Calculated properties

DFT-r2SCAN gives Ba2Pd5Ge4 [Cmce] a width of hyperbolic range of 0.00 eV and a mean interband ε2 from 800 to 2500 nm of 27. DFT-r2SCAN predicts that ErCd$_{2}$ [P6/mmm] has a width of hyperbolic range of 0.00 eV and a mean interband ε2 from 800 to 2500 nm of 18. DFT-r2SCAN gives MgAu$_{2}$In$_{2}$ [Pmmn] a width of hyperbolic range of 0.00 eV and a mean interband ε2 from 800 to 2500 nm of 32. DFT-r2SCAN gives YZrAu$_{2}$ [Amm2] a width of hyperbolic range of 0.00 eV and a mean interband ε2 from 800 to 2500 nm of 39. DFT-r2SCAN gives Pd$_{3}$Zn$_{2}$Si [Cmmm] a width of hyperbolic range of 0.00 eV and a mean interband ε2 from 800 to 2500 nm of 24. DFT-r2SCAN predicts that Pt$_{2}$InSb [P-6m2] has a width of hyperbolic range of 0.00 eV and a mean interband ε2 from 800 to 2500 nm of 17. DFT-r2SCAN predicts that BaZnIn$_{2}$Sn [Imm2] has a width of hyperbolic range of 0.00 eV and a mean interband ε2 from 800 to 2500 nm of 36. DFT-r2SCAN gives TiNb$_{4}$Mo$_{3}$ [Pmmm] a width of hyperbolic range of 0.00 eV and a mean interband ε2 from 800 to 2500 nm of 54. DFT-r2SCAN predicts that ScAu$_{2}$Zn$_{3}$ [P6/mmm] has a width of hyperbolic range of 0.00 eV and a mean interband ε2 from 800 to 2500 nm of 52. r²SCAN+rVV10 gives CsLiTe$_{2}$ [I-42d] a width of hyperbolic range of 1.44 eV and a mean interband ε2 from 800 to 2500 nm of 0.38. DFT-r2SCAN gives Nb2RhZn [Pmmm] a width of hyperbolic range of 0.00 eV and a mean interband ε2 from 800 to 2500 nm of 39. DFT-r2SCAN predicts that MgNi$_{5}$Ga$_{2}$ [I4/mmm] has a width of hyperbolic range of 0.00 eV and a mean interband ε2 from 800 to 2500 nm of 30. r²SCAN+rVV10 predicts that Ag3Te2S [Cmcm] has a width of hyperbolic range of 0.55 eV and a mean interband ε2 from 800 to 2500 nm of 8.7. DFT-r2SCAN predicts that MgZr$_{4}$Zn [P4/mmm] has a width of hyperbolic range of 0.00 eV and a mean interband ε2 from 800 to 2500 nm of 38. DFT-r2SCAN predicts that Fe$_{6}$GaGe [P4/mmm] has a width of hyperbolic range of 0.00 eV and a mean interband ε2 from 800 to 2500 nm of 39. DFT-r2SCAN predicts that Hf$_{4}$RhGa$_{3}$ [Pmm2] has a width of hyperbolic range of 0.00 eV and a mean interband ε2 from 800 to 2500 nm of 44. DFT-r2SCAN predicts that Hf$_{2}$PdZn$_{3}$ [P6/mmm] has a width of hyperbolic range of 0.00 eV and a mean interband ε2 from 800 to 2500 nm of 34. DFT-r2SCAN gives Pt$_{3}$In$_{2}$Ga$_{2}$ [C2/m] a width of hyperbolic range of 0.00 eV and a mean interband ε2 from 800 to 2500 nm of 32. r²SCAN+rVV10 gives BaPd2Bi2 [I4/mmm] a width of hyperbolic range of 0.00 eV and a mean interband ε2 from 800 to 2500 nm of 16. DFT-r2SCAN predicts that SrPd$_{12}$Si$_{6}$ [R-3m] has a width of hyperbolic range of 0.00 eV and a mean interband ε2 from 800 to 2500 nm of 35. DFT-r2SCAN predicts that IrAgIn$_{4}$ [I4/mcm] has a width of hyperbolic range of 0.00 eV and a mean interband ε2 from 800 to 2500 nm of 45. DFT-r2SCAN predicts that Sr2LaPd4Ge4 [Immm] has a width of hyperbolic range of 0.00 eV and a mean interband ε2 from 800 to 2500 nm of 31. DFT-r2SCAN predicts that Mg$_{5}$Pd$_{2}$Ag [Pbam] has a width of hyperbolic range of 0.00 eV and a mean interband ε2 from 800 to 2500 nm of 31. DFT-r2SCAN predicts that La$_{2}$Pt$_{4}$Zn$_{3}$In [P-4m2] has a width of hyperbolic range of 0.00 eV and a mean interband ε2 from 800 to 2500 nm of 47. DFT-r2SCAN predicts that AgZn4Ga5 [C2/m] has a width of hyperbolic range of 0.00 eV and a mean interband ε2 from 800 to 2500 nm of 85. DFT-r2SCAN gives Sc5IrPt2In2 [P4/mbm] a width of hyperbolic range of 0.00 eV and a mean interband ε2 from 800 to 2500 nm of 43. DFT-r2SCAN predicts that La2Au4Zn3Ga [P-4m2] has a width of hyperbolic range of 0.00 eV and a mean interband ε2 from 800 to 2500 nm of 50. DFT-r2SCAN predicts that La$_{3}$Ag$_{4}$Zn$_{4}$ [Immm] has a width of hyperbolic range of 0.00 eV and a mean interband ε2 from 800 to 2500 nm of 47. DFT-r2SCAN predicts that ErNiC2 [Amm2] has a width of hyperbolic range of 0.74 eV and a mean interband ε2 from 800 to 2500 nm of 6.2. DFT-r2SCAN predicts that Sr$_{2}$MgReO$_{6}$ [C2/m] has a width of hyperbolic range of 0.01 eV and a mean interband ε2 from 800 to 2500 nm of 0.44. DFT-r2SCAN gives Li$_{3}$Pd$_{2}$Sn [Fddd] a width of hyperbolic range of 0.00 eV and a mean interband ε2 from 800 to 2500 nm of 27. DFT-r2SCAN predicts that MgZr$_{4}$Rh$_{5}$ [P4/mmm] has a width of hyperbolic range of 0.00 eV and a mean interband ε2 from 800 to 2500 nm of 33.